{"compound": "cubic Zr-Co-Zn compound ZrCo2Zn", "space_group": "Fm-3m", "method": "r2SCAN meta-GGA", "atomic volume [A^3/atom]": 13.4}
{"compound": "Cs2BaSrTe2F2", "space_group": "P4mm", "system": "at 1.5 GPa", "method": "PET-OMAD-S (machine-learned potential)", "atomic volume [A^3/atom]": 30.0}
{"compound": "U3ReO12", "space_group": "Im-3m", "system": "+0.75% biaxial strain in the (110) plane", "method": "r2SCAN meta-GGA", "atomic volume [A^3/atom]": 17.0}
{"compound": "monoclinic ordered Sn0.25Si0.75O2", "space_group": "C2", "system": "(001) biaxial strain, ε = +1.5%", "method": "rigid-ion Morse (force field)", "atomic volume [A^3/atom]": 15.3}
{"compound": "monoclinic SnZnAg2S3Te", "space_group": "Cm", "method": "HSE06 hybrid DFT", "atomic volume [A^3/atom]": 25.2}
{"compound": "V5RuGe2", "space_group": "P-4m2", "system": "-1.6% uniaxial strain along [100]", "method": "r2SCAN meta-GGA", "atomic volume [A^3/atom]": 13.1}
{"compound": "rhombohedral Sn2Pb9Si5 (tin lead silicide)", "space_group": "R3m", "method": "PET-OMat-S (machine-learned potential)", "atomic volume [A^3/atom]": 29.4}
{"compound": "Ti2AuAl", "space_group": "I4/mmm", "method": "r2SCAN meta-GGA", "atomic volume [A^3/atom]": 16.2}